NH$_2$/NH-terminated amorphous Si$_3$N$_4$ (4.3 NH$_2$/nm², 4.3 NH/nm²), reaction [C2H2N3]* + Ru(tmm)(CO)3 → [C2H2N3]Ru(tmm)(CO)2* + CO (Ru(tmm)(CO)3 = tricarbonyl(trimethylenemethane)ruthenium) at a full inhibitor layer of 1,2,4-triazole (bound by triazole + NH2* → C2H2N3* + NH3; 3.4 per nm²), less one molecule per cell,, 10 Pa gas pressure, 1.16 nm² cell / transition-state theory on ωB97M-V//r2SCAN+rVV10 (remark: not checked against measurements; from a constrained structure, not a true saddle; its edge-sharing tetrahedra may be unusually reactive; one patch of a glass that a learned potential made; the separated products may be too high; the slab has a lower form; with estimated vibrations) / log10(r$_{net}$ / s⁻¹) per site at 150 °C, competing reactions neglected -3.4 / log10(r$_{net}$ / s⁻¹) per site at 250 °C, competing reactions neglected -2.8 / log10(r$_{net}$ / s⁻¹) per site at 350 °C, competing reactions neglected -2.4
Si(100)-(2×1), with one Cl on each dimer atom, reaction Ge2H6 → GeH2(GeH3)* + H* (opening one of the surface's Si-Si bonds), 1.18 nm² cell, gas at 10 Pa / transition-state theory on rev-vdW-DF2//r2SCAN+rVV10 (remark: this method missed its lab check on sticking probabilities; a lower path may exist; the product can fall back, so it assumes a further step that takes 1 s; with estimated vibrations) / log10(r$_{net}$ / s⁻¹) per site at 150 °C, competing reactions neglected -22.0 / log10(r$_{net}$ / s⁻¹) per site at 250 °C, competing reactions neglected -18.5 / log10(r$_{net}$ / s⁻¹) per site at 350 °C, competing reactions neglected -17.5 / log10(r$_{net}$ / s⁻¹) per site at 450 °C, competing reactions neglected -16.9
surface reaction MoBr$_4$_ads + Si_ads → MoBr$_3$_ads + SiBr_ads on Si-terminated tetragonal MoSi$_2$(112) / harmonic transition-state theory on RPBE//rev-vdW-DF2 (remark: a lower path, on which other bonds change too, may exist) / log10 of the forward reaction rate per site in s⁻¹ at unit coverages and 200 °C 1.6 / log10 of the forward reaction rate per site in s⁻¹ at unit coverages and 300 °C 3.5 / log10 of the forward reaction rate per site in s⁻¹ at unit coverages and 400 °C 4.8
bond scission in Ta(HCl)NCl$_2$* to give TaNCl$_2$* and HCl* on the N-terminated ε-TaN(10$\bar{1}$1) slab / rev-vdW-DF2 (remark: this method missed its lab check; freeing the products takes more than this barrier; no saddle was found on the path; a reactant or product has no intact minimum) / barrier along the proposed path, relative to the adsorbed reactant 0.00 eV
amorphous HfO$_2$ MIM capacitor with Ru(0001) electrodes, O atom (bonded to 3 Hf at 2.01 to 2.14 Å; 5.0 Å into the amorphous HfO2 from the electrode's outer plane) in a stack / PBEsol ΔSCF on r2SCAN geometries (remark: atoms' shifts narrowly missed their lab check; one small model of the interface; the stack has a lower, rebuilt form; the shift's zero is unsure by a few tenths of an eV) / O 1s XPS chemical shift referenced to the average binding energy of amorphous HfO$_2$ sites 3 to 5.5 Å from the metal 0.03 eV / initial-state contribution to the O 1s core-level shift relative to the mean line in the amorphous HfO$_2$ at 3 to 5.5 Å from the metal -0.06 eV / core-hole screening contribution to the O 1s shift with respect to the average line in the amorphous HfO$_2$ between 3 and 5.5 Å from the metal 0.09 eV
layered hexagonal (held flat) Al0.75Sc0.25N with La on 16.7% of the cation sites, clamped to the wurtzite phase's (0001) plane at -2% biaxial strain, one quasi-random Al28Sc12La8N48 cell / LDA (remark: not checked against measurements) / unit-cell edge length a 3.273 Å / lattice constant c 5.242 Å
an O vacancy near the interface of amorphous Al2O3 on amorphous InGa3Zn2O8, 1.1 Å into the amorphous InGa3Zn2O8 from interface 1, at a site bonded to 2 Ga + 1 In / HSE06 (remark: one site in one model; shallow levels aren't counted; a lower structure may be missing) / charge state stable throughout the band gap of amorphous InGa$_3$Zn$_2$O$_8$ 2 e
amorphous In-Ga-Zn-O (In:Ga:Zn = 2:2:1), O atom (neighbours Ga at 1.83 Å (which has 4 O), In at 2.24 Å (6 O), In at 2.24 Å (6 O)), defect-free, melt-quenched sample 2, broadened by 1 eV, energy scale aligned to the experimental peak of ZnO / r2SCAN with a full core hole (remark: not checked against measurements; a learned potential made the glass) / O K-edge σ$_{abs}$ at peak 1 of 3 1.33 Mb / maximum cross-section σ$_{max}$ of O K-edge absorption peak 2 of 3 0.73 Mb / oxygen K-edge X-ray absorption cross section at peak 3 of 3 0.34 Mb
c-boron arsenide, Sb atom occupying a B lattice site, net charge +1, 1 unpaired e⁻, 1E20 defects/cc, free-carrier scattering omitted / r2SCAN + T-matrix and Boltzmann transport (remark: this method missed its lab check on dopants that give free carriers; leaves out scattering by the defect's spin or reorientation) / average phonon-defect scattering rate at 1.5 THz due to the mass difference only 0.64 ns⁻¹ / average phonon-defect scattering rate at 2 THz due to the mass difference only 2.7 ns⁻¹ / average phonon-defect scattering rate at 3 THz due to the mass difference only 39 ns⁻¹ / average phonon-defect scattering rate at 4 THz due to the mass difference only 130 ns⁻¹ / average phonon-defect scattering rate at 6 THz due to the mass difference only 36 ns⁻¹ / average phonon-defect scattering rate at 8 THz due to the mass difference only 52 ns⁻¹
free pair of neutral tin and gold atoms, classical trajectories on the repulsive branch of the lowest potential curve found, at the stated c.m. energy / scalar-relativistic Hartree-Fock (remark: not checked against measurements) / momentum-transfer cross section at 100 eV 5.82 Å² / momentum-transfer cross section at 300 eV 3.85 Å² / momentum-transfer cross section at 1000 eV 2.21 Å² / momentum-transfer cross section at 3000 eV 1.24 Å²
EtSH adsorbed on fluorinated bixbyite Y2O3(111), with 3.1 bridging F per nm², 0.52 intact molecules per nm² / rev-vdW-DF2//r2SCAN+rVV10 (remark: not checked against measurements; at best metastable, as a reacted form is lower in r2SCAN+rVV10) / adsorbate binding energy E$_b$ (more negative = stronger binding) -0.90 eV
amorphous In-Ga-Zn-O (In:Ga:Zn = 1:3:6), Zn atom (neighbours O at 1.89, 1.95, 1.97 and 1.99 Å; nearest metal In at 2.88 Å; 6.0 Å from the defect) at an O vacancy holding one H (charge 0; as H on metal; the missing O was bonded to 1 Ga and 3 Zn; nearest metals Zn at 1.5 Å, Ga at 2.1 Å, Zn at 2.6 Å, Zn at 3.1 Å and Ga at 3.2 Å) / r2SCAN (remark: not checked against measurements; a learned potential made the glass; the isotropic part lacks core polarization; this form is never the stable one in HSE06) / isotropic ⁶⁷Zn hyperfine coupling constant 10.0 MHz / ⁶⁷Zn hyperfine tensor eigenvalue closest to zero 9.0 MHz / ⁶⁷Zn hyperfine tensor eigenvalue of second-largest magnitude 9.3 MHz / ⁶⁷Zn hyperfine coupling A$_{zz}$ (largest-magnitude principal value) 11.5 MHz
a-HfO$_2$ (6.7 OH/nm²), reaction [C2H5O]* + HfCl4 → Cl* + [C2H5O]HfCl3 at a full inhibitor layer of ethanol (bound by EtOH + OH* → C2H5O* + H2O; 5.9 per nm²), simulation cell cross-section 1.19 nm² / ωB97M-V//r2SCAN+rVV10 (remark: not checked against measurements; one patch of a glass that a learned potential made) / ΔE$_{rxn}$ (separated reactants → separated products) -0.31 eV
the gas-phase reaction Ti(hmds)(OMe)3 → Ti(OMe)3 + hmds, hmds: bis(trimethylsilyl)amido / PBE0-D3(BJ) / r(Ti-N), leaving ligand, reactant geometry 1.912 Å / sum of Wiberg-Mayer bond orders to the leaving ligand 0.91 / relaxed bond force constant k$_{relaxed}$ for the bond that dissociates 272 N/m / net Bader charge on the leaving group in the reactant -0.53 e / electronic dissociation energy to frozen fragments 444 kJ mol⁻¹
dissociation of adsorbed HF into adsorbed F and H on Ru(0001) with 3.9 preadsorbed CO per nm², cell cross-section 1.02 nm^2 / optB88-vdW//rev-vdW-DF2 (remark: the same calculation in rev-vdW-DF2 missed its lab check on clean surfaces' barriers; any barrier to entering the layer is left out) / E$_{TS}$ relative to the gas-phase reactant 0.13 eV
a-Al$_2$O$_3$ (7.2 OH/nm²), reaction SiMe(NMe2)3 → SiMe(NMe2)2* + NMe2* (SiMe(NMe2)3 = tris(dimethylamino)(methyl)silane), simulation cell cross-section 1.11 nm² / HSE06-D3(BJ)//r2SCAN+rVV10 (remark: r2SCAN+rVV10 missed its lab check on barriers; a lower path may exist; one patch of a glass that a learned potential made; the slab has a lower form) / activation energy from the adsorbed state 1.68 eV / apparent activation energy relative to the separated reactants 0.58 eV
cubic diamond (carbon), interstitial As atom, defect charge +1, spin magnetic moment 2 μ$_B$ / r2SCAN / interatomic distance r(As–C) to the 5th closest C atom 2.04 Å / As–C stretching force constant for the 5th nearest C atom 4.7 eV/Å²
Al(CH$_3$CH(CH$_2$)CH$_3$)Cl$_2$ on the Al/Sc-terminated Al$_3$Sc(111) surface / rev-vdW-DF2 / ΔZPE of adsorption -0.01 eV / Bader net charge Q$_{ads}$ -0.98 e / work-function difference between the surface with and without the adsorbate, one adsorbate per 1.16 nm² -0.08 eV / top harmonic vibrational frequency of the adsorbed species 3004 cm-1
the reaction O3* → O2* + O* on Rh(111) precovered with 6.0 Cl per nm², 1.01 nm² cell / harmonic transition-state theory on rev-vdW-DF2 (remark: this method missed its lab check on clean surfaces' barriers; the saddle has no imaginary mode on a rigid slab; the saddle is mainly another motion than the bond's breaking) / log10 of the backward rate constant in site⁻¹ s⁻¹ at 300 °C and unit coverages -5.6 / log10 of the probability of reaction per impinging gas molecule at 300 °C, provided the layer does not block it 0.0
vacant O site in amorphous In–Zn oxide (In:Zn = 1:2), model 5 (156 atoms/cell), Fermi level at E$_C$, reservoir ½O$_2$ / HISS (remark: a learned potential made the glass; not checked against measurements) / formation energy of the most stable site plus percolation barrier for migration, charge +2 4.21 eV
non-crystalline HfF$_4$, ligand transfer F* + Al(CH3)3 → CH3* + AlF(CH3)2, which hands CH3 to a top Hf atom (originally bonded to 6 F), 1.39 nm^2 surface supercell / rev-vdW-DF2//r2SCAN+rVV10 (remark: not checked against measurements; one site of one small amorphous model) / initial-state adsorption energy E$_{ads}$ (negative values indicate binding) -1.19 eV / ΔE$_{rxn}$ (separated reactants → separated products) 0.16 eV / ΔE from separated reactants to adsorbed products, prior to desorption -1.34 eV / E$_{des}$(product) 1.49 eV
m-ZrO$_2$ (P21/c) with Si on 6.25% of cation sites, dopants filling adjacent cation planes in turn normal to the polar-phase b axis, fully relaxed Zr$_{30}$Si$_2$O$_{64}$ supercell / HSE06 / mean static k value at fixed strain 18.6 / lowest principal low-frequency permittivity at constant strain, electronic plus ionic 15.9 / intermediate principal clamped static permittivity ε^S 18.9 / highest principal component of the static clamped-strain permittivity 21.0
RhSi (space group Pnma), jump of one host Si atom into a neighboring Si vacancy, 2.66 Å jump with fractional vector -0.37, -0.5, 0.11 / LAK + a wind-force scattering model (remark: the same calculation in r2SCAN missed its lab check; may be far off, as the crystal has few carriers; its sign is often wrong in transition metals) / wind effective charge–resistivity product K for current along the hop direction (negative if the atom is pushed with the electrons) -337 μΩ cm
an interstitial O2 molecule in amorphous InGaZnO4 of low density (4.75 g/cm³), charge -2, as a peroxide ion, with O bonded to Ga at 1.85 Å, and O bonded to Ga at 2.09 Å, In at 2.14 Å / r2SCAN (remark: a learned potential made the glass; in a larger cell the conduction band may take its electrons) / d_O–O 1.474 Å / highest harmonic LVM wavenumber of the defect in a rigid host 887 cm-1 / average partial charge of that oxygen from Bader analysis -0.69 e
CH$_3$C(CH)CH$_3$* dissociation to CH$_3$C(CH)CH$_2$* + H* at the (111) surface of copper / r2SCAN+rVV10//rev-vdW-DF2 (remark: not checked against measurements) / energy of reaction with all species adsorbed separately 0.13 eV
the reactant complex of the gas-phase reaction CoCp(CO) + HOSiH2OSiH2OH → CoH(OSiH2OSiH2OH)Cp(CO), triplet; second reactant: a molecular model of a pair of neighbouring silanols; surface modeled: silica / PW6B95-D3(BJ)//ωB97X-D3(BJ) (remark: not checked against measurements) / enthalpy minus the summed enthalpies of the isolated reactants, all at 298 K -50.8 kJ mol⁻¹
RhF$_6$ + N$_2$H$_4$ → Rh(NH$_2$NH)F$_5$ + HF (gas-phase protonolysis) / transition-state theory with Eckart tunneling on PW6B95-D3(BJ)//ωB97X-D3(BJ) (remark: the same calculation in ωB97M-V missed its lab check on rates; in ωB97M-V at 300 °C it's limited by collisions, so only an upper bound; overstated, as the saddle lies below the reactants) / common logarithm of the high-pressure limiting rate coefficient in cm³ molecule⁻¹ s⁻¹ at 100 °C -9.4 / common logarithm of the high-pressure limiting rate coefficient in cm³ molecule⁻¹ s⁻¹ at 200 °C -9.3 / common logarithm of the high-pressure limiting rate coefficient in cm³ molecule⁻¹ s⁻¹ at 300 °C -9.3 / common logarithm of the high-pressure limiting rate coefficient in cm³ molecule⁻¹ s⁻¹ at 400 °C -9.3
water attack on B(OH)$_2$–OSi(OH)$_3$ with B–O bond rupture in the aqueous phase (molecular model of borosilicate glass), in neat water with 3 additional explicit waters, associative route / LC-ωPBE-D3(BJ)/SMD//B3LYP-D4 (remark: this method missed its lab check) / Δ‡G at 25 °C (greatest increase from the reactants or any preceding local minimum) 50.3 kJ mol⁻¹ / common logarithm of the transition-state theory (TST) rate per bond per second in pure water at 25 °C 4.0
aluminum-doped monoclinic Hf$_{0.5}$Zr$_{0.5}$O$_2$, S.G. P21/c, 6.25% cation-site doping, O-site vacancies 1.56% compensating and 3.12% uncompensated, σ = 0, single SQS configuration, Hf$_{15}$Zr$_{15}$Al$_2$O$_{61}$ / r2SCAN+rVV10 / mean Bader charge on Al atoms 2.59 e / mean Bader charge on Hf atoms 2.66 e / mean Bader charge on Zr atoms 2.58 e / mean Bader charge on O atoms -1.37 e
zero-bias (short-circuit) wurtzite Al$_{0.67}$Sc$_{0.33}$N(0001) capacitor with two RuO$_2$-terminated SrRuO$_3$(001) contacts, 8 cation planes thick, ordered alloy with zigzag chains of the rarer cation, cubic perovskite SrRuO3 strained to fit the film, single domain / r2SCAN+rVV10 (remark: this method missed its lab check; the electrode is strained by up to 6.2%; an electrode reconstructed; an interface reacted; a band edge is near the Fermi level in r2SCAN+rVV10, so carriers may spill into the film; includes any change in the interface's bonding) / electron barrier with polarization pointing away from the electrode minus that with it pointing toward the electrode 1.34 eV / change in electron barrier height on polarisation reversal (away from the electrode minus towards it, rescaled to a thick film) 1.56 eV / λ$_{eff}$ of the electrode/film interface 0.065 Å
F at the coincidence interface of Cu(111) with Ta-terminated WC-type TaN(0001), one solute atom per 0.66 nm², matched at 4:3 surface cells, rotated by 30°, TaN strained by -0.6% and -0.6% / PBEsol (remark: the same calculation in r2SCAN missed its lab check; an idealized interface, with no sites tried inside the TaN; the two sides sheared, so it depends on the coverage; the conductor would break within itself first) / Rice-Wang change in work of separation per solute atom, solute on the TaN fracture surface (negative if embrittling) -3.66 eV
F-atom loss on electron ionization of gaseous GeF$_2$ (products: GeF⁺ + F + 2 e⁻) / ωB97M-V//ωB97X-D3(BJ) (remark: not checked against measurements) / thermodynamic energy threshold E$_{thr}$ at 0 K 13.06 eV